DFT results

Q: What does SG4 give for YCo$_{2}$Ge$_{2}$ in P4/nmm, #129?
A: The theoretical VBM–CBM gap is 0.00 eV.

Q: What does MS-PBEl give for ScZrF$_{6}$ in Fm-3m, #225?
A: The electronic DOS in a window of about ±0.4 eV centered on the Fermi energy is 0.629 states/eV per atom.

Task: estimate the r²SCAN result for the (111) surface of L12 CrPt$_{3}$ in Pm-3m, #221 (t$_{film}$ = 8.9 Å) (remark: doubtful).
Answer: surface energy per unit area 1.89 J/m²

Q: What does HSE06 give for the (100) surface of La$_{2}$AgSn$_{2}$ in P4/mbm, #127 (t$_{film}$ = 11.4 Å)?
A: The work function φ is 2.71 eV.

Task: estimate the PBEsol result for Fe$_{2}$Nb$_{2}$O$_{7}$ in C2/m, #12 (remark: without LO-TO splitting).
Answer: top zone-centre optical mode 863 cm-1

Task: estimate the PBEsol result for a slab cut parallel to the (100) plane of manganese aluminum (approximately 8 Å thick, indexed in the ordered unit cell, with In on the outermost Al sites).
Answer: average distance from each atom to its closest neighbor 2.584 Å, distance between the outermost atomic planes 7.702 Å and substituent–host nearest-neighbor distance in the film 2.738 Å

Task: estimate the PBEsol result for Hf$_{2}$TaAu in P4/mmm, #123.
Answer: electronic DOS in a window of about ±0.4 eV centered on the Fermi energy 0.947 states/eV per atom

Task: estimate the r2SCAN+D3(BJ) result for Nb$_\text{Si}$ in α-cristobalite silica in P4$_{1}$2$_{1}$2, #92 (12.5% Nb doping).
Answer: net μ$_{spin}$ per cell 1 μB and maximum spin magnetic moment on a single atom 0.429 μB

Q: What does SOGGA give for the (100) surface of ThPt$_{2}$B$_{2}$C in I4/mmm, #139 (t$_{film}$ = 3.8 Å) (remark: doubtful: it includes the strain energy of another functional's geometry)?
A: The surface energy per unit area is 2.19 J/m².

Q: What does PBEsol give for the (10-10) surface of Mg$_{6}$ZnIn$_{2}$ in P-62m, #189 (t$_{film}$ = 21.0 Å) (remark: doubtful)?
A: The electronic DOS in a window of about ±0.2 eV centered on the Fermi energy is 0.415 states/eV per atom.

Q: What does r²SCAN give for a (100) film of RhAs (about 11 Å thick, with Sb for the outermost As)?
A: The work function φ is 4.67 eV.

Task: estimate the r²SCAN result for a neutral As vacancy (site 4 of 7) in Ga8As7Sb in Pm (32-atom cell, from the pure elements).
Answer: defect formation energy 3.47 eV